Relaxed structures from a DFT study of C on Si's site near the interface of nitrided SiO2 on 4H-SiC(11-20)

They can include metastable forms and reference structures, such as a clean host or a free molecule. Learned potentials proposed many of the starting structures, and made any amorphous part.

A periodic cell (C69H4N12O60Si106, charge -1, net moment 1 μB), relaxed in r2SCAN:
251
Lattice="10.6618 0 0 0 10.0772 0 0.2082 1.0451 27.3764" pbc="T T T"
Si 2.636 0.168 0.605
C 2.724 2.129 0.563
Si 0.948 2.879 0.641
Si 8.017 0.399 0.733
Si 9.951 5.385 0.686
Si 6.199 7.813 0.72
C 6.304 9.687 0.706
Si 6.266 2.851 0.786
Si 4.588 5.284 0.783
Si 0.936 7.839 0.777
N 7.853 2.15 0.909
N 0.876 4.642 0.853
N 6.213 4.604 0.898
N 4.624 7.036 0.908
N 10.01 7.135 0.901
N 1.006 9.603 0.852
C 0.041 2.125 2.133
C 8.934 4.665 2.124
C 3.619 9.656 2.13
Si 0.076 0.236 2.177
Si 5.377 0.26 2.207
C 5.347 2.144 2.245
Si 3.583 2.742 2.208
Si 8.911 2.775 2.181
C 3.583 4.639 2.221
Si 1.819 5.27 2.209
Si 7.164 5.281 2.204
C 1.875 7.151 2.222
C 7.205 7.169 2.159
Si 3.647 7.75 2.215
Si 8.98 7.797 2.189
C 8.963 9.698 2.159
Si 2.72 0.216 3.719
Si 8.069 0.245 3.742
C 2.693 2.115 3.727
Si 0.918 2.749 3.729
C 0.935 4.642 3.749
Si 9.821 5.28 3.734
Si 6.299 7.796 3.748
C 0.939 9.684 3.742
C 6.286 9.688 3.732
C 8.064 2.149 3.751
Si 6.271 2.764 3.769
C 6.285 4.659 3.761
Si 4.494 5.271 3.769
C 4.517 7.173 3.77
C 9.83 7.182 3.755
Si 0.958 7.791 3.763
Si 0.06 0.236 5.291
Si 5.395 0.235 5.283
C 0.049 2.13 5.276
C 5.381 2.131 5.288
Si 3.599 2.747 5.282
Si 8.938 2.758 5.296
C 3.604 4.638 5.291
C 8.939 4.648 5.275
Si 1.826 5.27 5.293
Si 7.164 5.28 5.3
C 1.841 7.168 5.292
C 7.174 7.175 5.291
Si 3.621 7.794 5.301
Si 8.949 7.797 5.299
C 3.614 9.683 5.266
C 8.945 9.686 5.279
C 2.715 2.129 6.819
C 8.047 2.134 6.827
Si 0.939 2.753 6.825
Si 6.269 2.757 6.83
C 0.941 4.642 6.824
C 6.276 4.648 6.828
Si 4.497 5.273 6.835
Si 9.83 5.277 6.826
C 4.503 7.17 6.833
C 9.834 7.171 6.83
Si 0.948 7.794 6.833
Si 6.281 7.796 6.843
C 0.946 9.682 6.828
C 6.277 9.682 6.816
Si 2.722 10.313 6.824
Si 8.055 10.316 6.828
C 5.379 2.129 8.347
C 10.712 2.13 8.359
Si 3.605 2.752 8.371
Si 8.934 2.753 8.377
C 3.606 4.643 8.361
C 8.94 4.642 8.357
Si 1.83 5.274 8.368
Si 7.167 5.28 8.372
C 1.833 7.169 8.359
C 7.173 7.172 8.385
Si 3.612 7.796 8.375
Si 8.946 7.797 8.377
C 3.609 9.684 8.359
C 8.944 9.684 8.359
Si 5.389 10.312 8.363
Si 10.719 10.312 8.381
C 2.708 2.128 9.906
C 8.042 2.131 9.909
Si 0.935 2.749 9.908
Si 6.258 2.759 9.891
C 0.94 4.641 9.897
C 6.274 4.641 9.885
Si 4.503 5.275 9.9
Si 9.823 5.272 9.905
C 4.514 7.171 9.894
C 9.823 7.166 9.911
Si 0.958 7.792 9.91
Si 6.279 7.803 9.942
C 0.948 9.679 9.922
C 6.277 9.685 9.883
Si 2.726 10.308 9.919
Si 8.051 10.312 9.909
C 10.715 2.121 11.44
C 5.36 2.162 11.39
Si 3.596 2.766 11.448
C 8.935 4.631 11.435
C 3.615 4.654 11.428
Si 7.15 5.243 11.439
Si 1.843 5.27 11.432
C 1.886 7.176 11.416
C 8.94 9.686 11.437
Si 5.413 10.338 11.436
Si 8.931 2.743 11.467
C 7.099 7.151 11.537
Si 3.701 7.801 11.463
Si 8.932 7.799 11.459
C 3.618 9.694 11.451
Si 10.715 10.3 11.48
C 6.359 7.399 12.873
C 6.292 9.877 12.919
C 2.678 2.142 13.038
C 8.053 2.142 13.026
Si 0.902 2.714 13.014
Si 6.253 2.709 12.967
C 0.94 4.626 12.977
C 6.265 4.586 12.987
Si 4.513 5.264 12.984
Si 9.849 5.28 12.951
C 4.806 7.149 12.979
C 9.908 7.168 12.964
Si 1.034 7.795 12.97
Si 2.725 10.331 13.009
Si 8.023 10.311 12.987
C 0.96 9.675 13.08
N 7.216 7.079 14.044
N 2.157 7.111 14.163
N 10.586 1.994 14.328
N 5.23 2.181 14.292
N 3.503 4.629 14.311
Si 8.821 7.826 14.347
N 8.98 9.58 14.319
Si 5.388 10.476 14.331
Si 7.215 5.341 14.4
Si 1.91 5.4 14.391
Si 3.758 7.822 14.418
Si 9 2.763 14.515
Si 3.656 2.88 14.469
C 8.99 4.658 14.524
C 3.698 9.682 14.461
Si 10.574 10.311 14.545
H 3.183 9.982 15.382
O 6.348 10.132 15.589
O 0.885 5.293 15.692
O 9.429 7.111 15.713
H 8.417 2.274 15.786
O 6.478 4.956 15.796
Si 9.922 5.538 15.872
O 4.266 7.327 15.888
O 3.125 2.533 15.999
O 0.412 9.875 16.076
O 4.167 4.69 17.125
Si 5.753 5.056 17.21
Si 6.406 10.024 17.155
Si 3.34 3.332 17.402
O 9.534 5.081 17.386
Si 4.672 7.599 17.418
O 7.792 9.351 17.587
O 5.166 9.118 17.654
Si 0.529 9.975 17.698
O 6.425 1.406 17.806
O 5.857 6.558 17.792
O 0.402 1.452 18.104
O 1.908 3.599 18.085
O 6.419 4 18.235
O 1.955 9.442 18.257
O 3.435 7.341 18.434
O 4.222 2.515 18.508
O 10.092 9.16 18.591
Si 5.831 2.575 18.709
Si 0.941 2.673 18.992
Si 9.867 5.032 18.958
Si 8.533 9.296 19.008
O 0.434 6.044 19.302
Si 2.751 8.506 19.313
O 10.311 3.545 19.418
O 7.893 8.04 19.803
O 8.619 5.501 19.896
O 8.269 10.601 19.95
O 3.94 9.311 20.056
O 6.304 2.353 20.229
O 1.792 2.167 20.273
O 1.798 7.9 20.482
Si 0.665 6.786 20.723
Si 8.439 6.871 20.759
Si 7.202 1.219 20.955
O 9.909 7.401 21.226
Si 4.556 9.786 21.462
O 6.139 10.162 21.451
Si 2.34 1.838 21.738
O 3.734 1.043 21.83
O 1.04 5.711 21.889
O 7.475 6.631 22.029
O 8.051 1.967 22.125
O 1.171 0.974 22.471
O 4.307 8.597 22.534
O 2.643 3.167 22.622
O 9.687 4.117 22.645
O 7.007 4.226 22.941
Si 8.329 3.281 23.037
Si 0.186 5.161 23.154
Si 6.847 5.805 23.287
O 5.31 6.316 23.548
Si 4.943 7.893 23.836
O 10.182 6.371 23.968
O 6.397 8.54 24.059
Si 1.022 10.847 24.067
Si 2.317 3.395 24.191
O 1.21 4.554 24.24
O 10.134 10.723 24.437
O 1.91 9.592 24.524
O 8.588 2.793 24.569
O 7.694 5.993 24.666
O 1.644 2.065 24.817
O 8.891 8.265 25.049
O 7.561 10.528 25.018
O 3.604 3.745 25.087
Si 9.103 6.665 25.115
O 4.008 8.226 25.129
Si 8.896 1.339 25.197
Si 7.434 8.939 25.203
Si 2.851 9.175 25.771
Si 4.044 3.991 26.622
O 9.543 6.127 26.576
O 6.91 8.4 26.626
O 3.395 10.493 26.613
O 9.173 1.319 26.782
O 5.597 3.473 26.829
H 0.415 3.616 26.78
O 4.114 5.62 26.845
O 1.888 8.369 26.794
H 5.972 11.078 27.192

A periodic cell (C69H4N12O60Si106, charge -1, net moment 1 μB), relaxed in r2SCAN:
251
Lattice="10.6618 0 0 0 10.0772 0 0.2082 1.0451 27.3764" pbc="T T T"
Si 2.635 0.167 0.607
C 2.722 2.127 0.566
Si 0.946 2.877 0.643
Si 8.016 0.397 0.734
Si 9.95 5.382 0.689
Si 6.198 7.811 0.723
C 6.303 9.685 0.707
Si 6.265 2.849 0.79
Si 4.587 5.282 0.786
Si 0.935 7.837 0.777
N 7.851 2.148 0.911
N 0.875 4.639 0.855
N 6.211 4.602 0.902
N 4.623 7.034 0.91
N 10.009 7.133 0.901
N 1.005 9.601 0.853
C 0.04 2.123 2.135
C 8.933 4.663 2.127
C 3.618 9.654 2.131
Si 0.075 0.233 2.178
Si 5.376 0.258 2.209
C 5.346 2.141 2.249
Si 3.581 2.74 2.211
Si 8.91 2.772 2.183
C 3.582 4.637 2.224
Si 1.818 5.268 2.21
Si 7.163 5.279 2.208
C 1.874 7.149 2.222
C 7.204 7.166 2.161
Si 3.645 7.748 2.217
Si 8.979 7.794 2.189
C 8.962 9.696 2.159
Si 2.719 0.212 3.72
Si 8.069 0.242 3.742
C 2.693 2.112 3.73
Si 0.917 2.746 3.73
Si 9.82 5.277 3.735
Si 6.297 7.793 3.75
C 0.938 9.681 3.742
C 6.286 9.685 3.733
C 8.062 2.145 3.752
Si 6.27 2.761 3.773
C 0.933 4.639 3.75
C 6.284 4.656 3.765
Si 4.493 5.268 3.772
C 4.516 7.169 3.77
C 9.828 7.178 3.753
Si 0.956 7.788 3.763
Si 0.06 0.232 5.291
Si 5.394 0.231 5.284
C 0.049 2.127 5.277
C 5.381 2.128 5.294
Si 3.599 2.744 5.285
Si 8.937 2.755 5.297
C 3.602 4.634 5.293
C 8.937 4.644 5.276
Si 1.825 5.266 5.294
Si 7.162 5.277 5.304
C 1.84 7.164 5.29
C 7.173 7.172 5.292
Si 3.62 7.789 5.302
Si 8.948 7.794 5.296
C 3.614 9.678 5.266
C 8.945 9.683 5.278
C 2.716 2.124 6.822
C 8.047 2.131 6.829
Si 0.94 2.749 6.825
Si 6.269 2.756 6.837
C 0.939 4.638 6.824
C 6.272 4.644 6.835
Si 4.493 5.269 6.838
Si 9.827 5.274 6.826
C 4.502 7.164 6.833
C 9.831 7.168 6.824
Si 0.948 7.788 6.832
Si 6.277 7.791 6.845
C 0.948 9.678 6.826
C 6.278 9.68 6.817
Si 2.724 10.307 6.824
Si 8.055 10.313 6.825
C 5.382 2.133 8.363
C 10.714 2.124 8.358
Si 3.604 2.749 8.376
Si 8.938 2.752 8.373
C 3.603 4.637 8.363
C 8.935 4.639 8.357
Si 1.827 5.27 8.368
Si 7.16 5.274 8.381
C 1.836 7.164 8.354
C 7.165 7.166 8.388
Si 3.615 7.786 8.381
Si 8.94 7.79 8.368
C 3.615 9.677 8.356
C 8.947 9.68 8.354
Si 5.389 10.313 8.361
Si 10.724 10.308 8.378
C 2.713 2.112 9.909
C 8.047 2.131 9.907
Si 0.937 2.746 9.907
Si 6.27 2.752 9.911
C 0.931 4.633 9.894
C 6.273 4.653 9.914
Si 4.492 5.271 9.911
Si 9.817 5.271 9.904
C 4.502 7.163 9.907
C 9.832 7.163 9.88
Si 0.949 7.783 9.899
Si 6.272 7.8 9.944
C 0.956 9.675 9.916
C 6.287 9.679 9.873
Si 2.736 10.293 9.916
Si 8.065 10.313 9.901
C 5.396 2.1 11.434
C 10.708 2.13 11.438
C 3.608 4.613 11.42
C 8.906 4.653 11.443
Si 1.835 5.26 11.429
C 1.83 7.162 11.402
Si 8.978 7.813 11.428
C 8.973 9.698 11.421
Si 5.421 10.249 11.431
Si 3.6 2.733 11.457
Si 8.919 2.752 11.461
Si 7.12 5.319 11.478
C 7.165 7.266 11.538
Si 3.636 7.75 11.49
C 3.621 9.664 11.451
Si 10.738 10.309 11.472
Si 9.842 5.294 12.948
C 9.906 7.178 12.939
C 6.752 7.941 12.875
C 6.396 9.499 12.917
C 2.67 2.114 13.034
C 8.022 2.117 13.029
Si 0.899 2.722 13.008
Si 6.253 2.751 12.984
C 0.925 4.618 12.971
C 6.229 4.646 13.01
Si 4.439 5.306 12.987
C 4.421 7.097 12.985
Si 1.008 7.774 12.981
Si 2.727 10.305 13.001
Si 8.1 10.282 12.986
C 0.965 9.674 13.074
N 7.309 7.255 14.077
N 5.243 2.053 14.236
N 10.573 2.026 14.324
N 3.473 4.575 14.318
N 1.955 7.102 14.298
N 9.04 9.607 14.337
Si 5.384 10.329 14.323
Si 1.867 5.358 14.418
Si 7.184 5.483 14.374
Si 3.599 7.761 14.433
Si 8.934 7.855 14.377
Si 3.659 2.824 14.457
Si 8.977 2.789 14.517
C 8.95 4.704 14.516
C 3.669 9.633 14.465
Si 10.617 10.348 14.552
H 3.192 10.005 15.381
O 6.371 10.048 15.566
O 0.864 5.138 15.722
O 9.556 7.124 15.725
H 8.403 2.3 15.792
O 6.458 5.107 15.776
Si 9.929 5.519 15.884
O 4.164 7.294 15.906
O 3.177 2.471 16.002
O 0.452 9.921 16.082
O 4.159 4.671 17.101
Si 6.378 9.991 17.144
Si 5.731 5.087 17.193
Si 3.351 3.306 17.392
O 9.505 5.093 17.399
Si 4.598 7.596 17.417
O 5.105 9.121 17.62
O 7.75 9.313 17.603
O 6.407 1.394 17.746
Si 0.522 9.992 17.708
O 5.788 6.57 17.826
O 0.353 1.459 18.135
O 1.914 3.566 18.063
O 6.434 3.995 18.157
O 1.944 9.485 18.294
O 4.239 2.52 18.514
O 3.377 7.351 18.455
O 10.074 9.148 18.561
Si 5.852 2.576 18.664
Si 0.938 2.678 18.996
Si 9.862 5.05 18.966
Si 8.523 9.284 19.006
O 0.421 6.075 19.307
Si 2.729 8.529 19.339
O 10.327 3.572 19.429
O 7.888 8.04 19.82
O 8.615 5.503 19.914
O 8.279 10.599 19.937
O 3.941 9.317 20.064
O 6.349 2.368 20.178
O 1.795 2.176 20.274
O 1.776 7.932 20.512
Si 0.655 6.802 20.737
Si 8.432 6.873 20.777
Si 7.215 1.232 20.935
O 9.898 7.408 21.249
O 6.141 10.188 21.436
Si 4.562 9.8 21.464
Si 2.341 1.846 21.739
O 3.737 1.054 21.833
O 1.036 5.718 21.891
O 7.465 6.633 22.043
O 8.056 1.977 22.111
O 1.172 0.979 22.471
O 4.32 8.61 22.536
O 2.641 3.175 22.625
O 9.686 4.122 22.647
O 7.003 4.226 22.948
Si 8.328 3.284 23.035
Si 0.185 5.165 23.157
Si 6.84 5.804 23.298
O 5.303 6.318 23.556
Si 4.945 7.898 23.839
O 10.178 6.372 23.973
O 6.401 8.538 24.062
Si 1.022 10.85 24.066
Si 2.315 3.399 24.194
O 1.21 4.559 24.244
O 10.134 10.722 24.436
O 1.911 9.595 24.523
O 8.586 2.79 24.565
O 7.69 5.991 24.675
O 1.641 2.069 24.818
O 7.561 10.528 25.021
O 3.602 3.745 25.091
Si 9.101 6.663 25.121
O 4.009 8.231 25.13
O 8.892 8.264 25.057
Si 8.896 1.338 25.197
Si 7.436 8.938 25.208
Si 2.85 9.178 25.771
Si 4.043 3.99 26.625
O 9.541 6.121 26.581
O 6.908 8.398 26.629
O 3.394 10.494 26.614
O 9.172 1.321 26.782
O 5.596 3.471 26.833
H 0.415 3.613 26.782
O 4.114 5.619 26.848
O 1.887 8.37 26.792
H 5.971 11.075 27.194

A periodic cell (C69H4N12O60Si106, charge +1, net moment 1 μB), relaxed in r2SCAN:
251
Lattice="10.6618 0 0 0 10.0772 0 0.2082 1.0451 27.3764" pbc="T T T"
Si 2.635 0.166 0.598
C 2.725 2.124 0.564
Si 0.95 2.873 0.634
Si 8.019 0.392 0.724
Si 9.953 5.379 0.676
Si 6.197 7.809 0.707
C 6.305 9.682 0.703
Si 6.269 2.845 0.778
Si 4.589 5.279 0.775
Si 0.937 7.836 0.768
N 7.854 2.142 0.91
N 0.877 4.635 0.853
N 6.213 4.597 0.897
N 4.625 7.03 0.911
N 10.012 7.129 0.9
N 1.007 9.598 0.855
C 0.044 2.119 2.135
C 8.937 4.659 2.123
C 3.62 9.651 2.131
Si 0.076 0.231 2.171
Si 5.377 0.255 2.199
C 5.349 2.137 2.245
Si 3.585 2.736 2.2
Si 8.914 2.768 2.172
C 3.585 4.633 2.221
Si 1.822 5.264 2.2
Si 7.167 5.275 2.192
C 1.876 7.145 2.22
C 7.206 7.162 2.15
Si 3.646 7.744 2.207
Si 8.981 7.79 2.177
C 8.964 9.691 2.159
Si 2.722 0.208 3.71
Si 8.072 0.238 3.732
C 2.697 2.108 3.731
Si 0.922 2.742 3.72
Si 9.825 5.272 3.721
C 9.833 7.173 3.75
Si 6.301 7.788 3.726
C 0.941 9.676 3.744
C 6.289 9.68 3.732
C 8.067 2.14 3.752
Si 6.274 2.756 3.759
C 0.938 4.634 3.75
C 6.287 4.649 3.758
Si 4.497 5.264 3.759
C 4.52 7.165 3.769
Si 0.96 7.783 3.751
Si 0.064 0.228 5.282
Si 5.396 0.227 5.27
C 0.054 2.122 5.28
C 5.384 2.121 5.291
Si 3.603 2.739 5.273
Si 8.943 2.749 5.285
C 3.608 4.629 5.294
C 8.943 4.638 5.275
Si 1.83 5.261 5.282
Si 7.168 5.269 5.283
C 1.846 7.159 5.291
C 7.18 7.164 5.273
Si 3.623 7.785 5.289
Si 8.954 7.788 5.28
C 3.617 9.674 5.271
C 8.948 9.676 5.281
C 2.721 2.121 6.828
C 8.053 2.121 6.831
Si 0.945 2.744 6.816
Si 6.274 2.744 6.819
C 0.947 4.633 6.829
C 6.278 4.632 6.824
Si 4.502 5.263 6.823
Si 9.836 5.265 6.811
C 4.51 7.16 6.836
C 9.844 7.159 6.821
Si 0.957 7.784 6.819
Si 6.284 7.785 6.8
C 0.951 9.673 6.834
C 6.28 9.672 6.82
Si 2.725 10.305 6.814
Si 8.059 10.304 6.815
C 7.182 7.151 8.333
Si 8.961 7.778 8.348
Si 5.387 10.303 8.349
C 5.381 2.113 8.357
C 10.72 2.12 8.367
Si 3.609 2.747 8.365
Si 8.942 2.74 8.363
C 3.614 4.636 8.369
C 8.946 4.629 8.36
Si 1.838 5.264 8.358
Si 7.169 5.254 8.35
C 1.853 7.159 8.358
Si 3.622 7.787 8.365
C 3.611 9.676 8.371
C 8.948 9.666 8.363
Si 10.724 10.303 8.371
C 2.721 2.133 9.928
C 8.046 2.108 9.908
Si 0.938 2.743 9.906
Si 6.266 2.719 9.886
C 0.953 4.632 9.906
C 6.268 4.605 9.886
Si 4.506 5.267 9.897
Si 9.837 5.251 9.893
C 4.522 7.166 9.92
C 9.878 7.15 9.883
Si 0.99 7.786 9.891
Si 6.288 7.786 9.856
C 0.951 9.674 9.934
C 6.279 9.664 9.896
Si 2.725 10.313 9.911
Si 8.058 10.296 9.893
C 7.308 7.069 11.217
C 5.387 2.092 11.44
C 8.938 4.599 11.443
Si 7.168 5.228 11.395
Si 1.843 5.263 11.435
C 1.885 7.172 11.441
Si 9.002 7.789 11.402
C 8.935 9.671 11.445
Si 5.386 10.249 11.434
C 10.708 2.115 11.451
Si 8.921 2.709 11.454
Si 3.6 2.757 11.473
C 3.638 4.675 11.46
Si 3.68 7.817 11.468
C 3.599 9.692 11.473
Si 10.719 10.301 11.48
Si 9.836 5.272 12.947
C 7.989 2.076 13.032
Si 0.882 2.725 13.018
Si 6.245 2.741 12.968
C 0.929 4.628 12.986
C 6.259 4.639 12.98
Si 4.518 5.319 13.018
C 9.878 7.165 12.964
Si 1.009 7.798 12.98
C 6.264 9.472 13.02
Si 8.047 10.242 13.008
Si 2.696 10.345 13.021
C 2.662 2.151 13.057
C 4.753 7.274 13.094
C 0.943 9.681 13.095
C 6.128 7.945 13.34
N 7.132 7.292 14.032
N 2.081 7.109 14.21
N 10.549 2.025 14.333
N 5.231 2.123 14.259
N 3.503 4.645 14.319
Si 1.877 5.383 14.414
Si 7.167 5.404 14.385
Si 8.873 7.881 14.364
N 9 9.604 14.351
Si 5.326 10.442 14.416
Si 8.947 2.76 14.527
Si 3.645 2.882 14.479
C 8.93 4.695 14.514
Si 3.614 7.856 14.533
C 3.628 9.708 14.515
Si 10.595 10.348 14.58
H 3.113 10.068 15.415
O 6.348 10.086 15.597
O 0.84 5.268 15.695
O 9.39 7.115 15.714
H 8.371 2.291 15.804
O 6.404 5.13 15.766
Si 9.885 5.534 15.902
O 3.162 2.545 16.009
O 4.202 7.353 15.95
O 0.427 9.899 16.087
O 4.147 4.721 17.121
Si 5.722 5.111 17.226
Si 6.396 10.032 17.191
Si 3.341 3.353 17.431
O 9.495 5.092 17.4
Si 4.627 7.633 17.491
O 7.772 9.348 17.604
O 6.413 1.446 17.743
O 5.126 9.158 17.66
Si 0.521 9.994 17.731
O 5.825 6.6 17.829
O 0.378 1.472 18.106
O 1.895 3.598 18.072
O 6.44 4.019 18.159
O 1.948 9.464 18.27
O 4.243 2.555 18.52
O 3.395 7.361 18.487
O 10.075 9.158 18.577
Si 5.857 2.606 18.695
Si 0.93 2.685 19.008
Si 9.846 5.05 18.986
Si 8.524 9.295 19.032
O 0.406 6.073 19.307
O 10.301 3.562 19.417
Si 2.717 8.539 19.367
O 7.871 8.041 19.807
O 8.588 5.509 19.902
O 8.271 10.614 19.943
O 3.921 9.34 20.072
O 6.355 2.387 20.195
O 1.795 2.174 20.267
O 1.75 7.937 20.512
Si 0.635 6.801 20.746
Si 8.408 6.876 20.781
Si 7.213 1.241 20.961
O 9.876 7.413 21.237
O 6.134 10.193 21.428
Si 4.553 9.813 21.48
Si 2.335 1.854 21.747
O 3.741 1.078 21.833
O 1.021 5.716 21.888
O 7.441 6.633 22.037
O 8.055 1.978 22.129
O 1.172 0.974 22.462
O 4.308 8.616 22.536
O 2.62 3.191 22.617
O 9.682 4.121 22.649
O 6.998 4.227 22.95
Si 8.325 3.29 23.053
Si 0.177 5.165 23.166
Si 6.826 5.804 23.303
O 5.291 6.319 23.556
Si 4.94 7.899 23.838
O 10.169 6.379 23.965
O 6.398 8.542 24.047
Si 1.015 10.849 24.061
Si 2.306 3.405 24.193
O 1.204 4.568 24.253
O 10.126 10.724 24.424
O 1.905 9.596 24.521
O 8.584 2.797 24.581
O 7.682 5.997 24.674
O 1.634 2.07 24.809
O 7.554 10.533 25.023
O 3.6 3.74 25.084
Si 9.094 6.669 25.116
O 4.009 8.234 25.131
O 8.888 8.27 25.056
Si 8.894 1.337 25.194
Si 7.43 8.942 25.196
Si 2.847 9.178 25.764
Si 4.045 3.986 26.614
O 9.539 6.122 26.575
O 6.898 8.394 26.616
O 3.393 10.493 26.613
O 9.179 1.31 26.781
O 5.597 3.465 26.828
H 0.41 3.606 26.78
O 4.113 5.614 26.844
O 1.891 8.367 26.791
H 5.974 11.075 27.189
